Simulation summary

compound; symmetry; case; theory; result
monoclinic NbSi₇C₈; Cm, monoclinic; -; DFT-PBEsol; average DOS within approximately ±0.4 eV of the Fermi level 0.183 states/eV per atom
monoclinic AuCu₅Sn₆; C2/m, monoclinic; uniaxial ε_[100] = +1.5%, ε⊥ = 0; DFT-PBEsol; "average DOS within approximately ±0.4 eV of the Fermi level 0.346 states/eV per atom; strain energy Es 1.626 meV/atom; axial stress under uniaxial loading (tensile positive) 1.985 GPa"